First-principles data

ordered Ba0.5Sr0.5Au2O2 (space group I-4m2, No. 119) by DFT (PBEsol) (remark: doubtful: the cell and its end members may not have kept one structure) => mixing enthalpy with respect to I41/amd BaAu2O2 and I41/amd SrAu2O2 3.706 meV/atom